Computed values

Task: estimate the DFT-LDA result for Mo₂Ti₂Zr [I4/mmm, tetragonal].
Answer: mass density 7.73 g/cc and electronic density of states at the Fermi level N(E_F) 1.45 per eV per atom